Sr$_2$CmOsO$_6$ (No. 14) was studied in DFT-HSE06, where its calculated bandgap energy equals 1.94 eV.
Within r²SCAN+rVV10, LaRhSb2 (P4/nmm) is found to have a main component V$_{zz}$ of the EFG tensor at La of -4.23 ×10²¹ V/m², an asymmetry parameter of the electric field gradient at La of 0.00, a size of the La NMR quadrupolar coupling C$_Q$ of 21.1 MHz, a highest ν$_{NQR}$(La) of 4.52 MHz, a main component V$_{zz}$ of the EFG tensor at Rh of -1.09 ×10²¹ V/m² and an asymmetry parameter of the electric field gradient at Rh of 0.00.
intermetallic Zr$_2$PtGa$_2$ (No. 127) was studied in DFT-r2SCAN, where its ε$_2$^inter(3 eV) equals 16 and its ε$_2$^inter(5 eV) equals 8.4.
the erbium gallium sulfide Er$_3$GaS$_6$ (No. 36) was studied in DFT-r2SCAN, where its main component V$_{zz}$ of the EFG tensor at Ga equals -2.80 ×10²¹ V/m², its asymmetry parameter of the electric field gradient at Ga equals 0.86, its size of the Ga NMR quadrupolar coupling C$_Q$ equals 11.6 MHz and its highest ν$_{NQR}$(Ga) equals 6.47 MHz.
Within r²SCAN+rVV10, the rubidium potassium cadmium chloride RbKCdCl$_4$ (No. 107) is found to have a main component V$_{zz}$ of the EFG tensor at Rb of -2.04 ×10²¹ V/m², an asymmetry parameter of the electric field gradient at Rb of 0.00, a size of the Rb NMR quadrupolar coupling C$_Q$ of 6.57 MHz, a highest ν$_{NQR}$(Rb) of 3.28 MHz, a main component V$_{zz}$ of the EFG tensor at K of -0.71 ×10²¹ V/m² and an asymmetry parameter of the electric field gradient at K of 0.00.
Within r²SCAN+rVV10, Br$_6$NaRbTe (No. 149) is found to have a mean net atomic charge of Rb from Bader analysis of 0.86 e, a mean net atomic charge of Na from Bader analysis of 0.87 e, a mean net atomic charge of Te from Bader analysis of 1.47 e and a mean net atomic charge of Br from Bader analysis of -0.53 e.
Within DFT-HSE06, SiO2 (P2/c) is found to have a calculated bandgap energy of 7.50 eV. Experimentally, SiO2 (amorphous) has a band gap of 8.8 eV (photoconductivity threshold taken as the gap).
Within DFT-r2SCAN, SrMg6Zn6 (Immm) is found to have a distance between nearest zinc atoms of 2.69 Å, a d$_{NN}$(Mg–Zn) of 2.80 Å, a distance between nearest magnesium atoms of 2.85 Å and a d$_{NN}$(Sr–Mg) of 3.31 Å.
intermetallic Ca$_2$MgPd$_5$Ga$_2$ (No. 127) was studied in DFT-r2SCAN, where its mean net atomic charge of Ca from Bader analysis equals 1.38 e, its mean net atomic charge of Mg from Bader analysis equals 1.54 e, its mean net atomic charge of Pd from Bader analysis equals -0.96 e and its mean net atomic charge of Ga from Bader analysis equals 0.24 e.
O$_{12}$PtTe$_3$Tl$_2$ (No. 166) was studied in r²SCAN + SOC, where its r2SCAN-calculated gap including spin-orbit effects equals 1.84 eV.
Within DFT-r2SCAN, intermetallic Ta$_4$W$_3$Mo$_4$ (No. 12) is found to have a 5d-projected local density of states at the Fermi level per eV per tantalum atom of 0.42, a 5d-projected local density of states at the Fermi level per eV per tungsten atom of 0.30 and a 4d-projected local density of states at the Fermi level per eV per molybdenum atom of 0.31.
Within DFT-r2SCAN, intermetallic Cr$_2$Rh$_3$ (No. 139) is found to have a mean combined spin moment of each Cr atom and the polarization it induces of 2.2 μ_B.
Within DFT-r2SCAN, intermetallic Sc$_4$ZrGa$_5$ (No. 123) is found to have a ΔE$_f$ of -0.62 eV per atom.
Within DFT-r2SCAN, intermetallic PtPb$_2$ (No. 140) is found to have a 5d-projected local density of states at the Fermi level per eV per platinum atom of 0.36, a 6s-projected local density of states at the Fermi level per eV per lead atom of 0.11 and a 6p-projected local density of states at the Fermi level per eV per lead atom of 0.37.
MgCrP2O7 (P-1) was studied in r²SCAN+U shifted to the HSE06 gap, where its long-wavelength limit of the optical refractive index n$_∞$ equals 1.63, its electronic part of the relative permittivity (ε$_{el}$) equals 2.66, its refractive index n (λ = 589 nm) equals 1.65, its optical anisotropy Δn in the long-wavelength limit equals 0.030, its Δn at 589 nm equals 0.031 and its reciprocal dispersive power equals 67.
SrRu2Al9 (P6/mmm) was studied in DFT-r2SCAN, where its shear modulus equals 41.8 GPa, its E-modulus equals 107 GPa, its Poisson ratio equals 0.28, its density equals 3.90 g/cm3, its inverse volume compressibility equals 79.1 GPa and its elastic anisotropy (universal index) equals 0.87.
Within r²SCAN+U+rVV10, I$_7$OV$_3$ (No. 156) is found to have a valence-band effective DOS at 300 K of 5.9e+19 cm⁻³, an energy separation to the next valence band of the same spin of 0.00 eV and a separation of the valence-band edges of the two spin channels of 0.12 eV.
Within DFT-r2SCAN, the calcium yttrium gold silicide CaYAuSi$_3$ (No. 69) is found to have a real dielectric function ε$_1$(633 nm) of 12 and an imaginary part of the relative permittivity at 633 nm of 15.
Within DFT-r2SCAN, Gd3AlO6 (Cmc21) is found to have an O 2p PDOS per atom integrated over occupied states of 5.0 and a band center ε_2p − E$_{VBM}$ of occupied O states of -1.88 eV.
Within r²SCAN shifted to the HSE06 gap + SOC, CsAt2F (P4/mmm) is found to have a long-wavelength limit of the optical refractive index n$_∞$ of 2.17, an electronic part of the relative permittivity (ε$_{el}$) of 4.71, a refractive index n (λ = 589 nm) of 2.40, an optical anisotropy Δn in the long-wavelength limit of 0.922, a Δn at 589 nm of 1.426 and a direct optical absorption onset E$_{onset}$ at 1 μm⁻¹ of 1.56 eV.
Within DFT-r2SCAN, V3Cr2Fe (P4/mmm) is found to have a stiffness matrix element C$_{11}$ of 291 GPa, a stiffness matrix element C$_{12}$ of 53.7 GPa, a stiffness matrix element C$_{13}$ of 49.3 GPa, a stiffness matrix element C$_{33}$ of 314 GPa, a stiffness matrix element C$_{44}$ of 67.2 GPa and a stiffness matrix element C$_{66}$ of 68.4 GPa.
Sr (No. 194) was studied in DFT-r2SCAN, where its ε$_2$^inter(3 eV) equals 2.1 and its ε$_2$^inter(5 eV) equals 1.4.
the barium yttrium uranium oxide Ba$_2$YUO$_6$ (No. 87) was studied in r²SCAN+U, where its average atomic basin volume of barium from Bader analysis equals 23.9 Å^3, its average atomic basin volume of yttrium from Bader analysis equals 12.2 Å^3, its average atomic basin volume of uranium from Bader analysis equals 14.9 Å^3 and its average atomic basin volume of oxygen from Bader analysis equals 15.0 Å^3.
intermetallic Ca$_2$GaSn$_2$ (No. 12) was studied in DFT-r2SCAN, where its ⟨ε$_2$^inter⟩ (800–2500 nm) equals 26.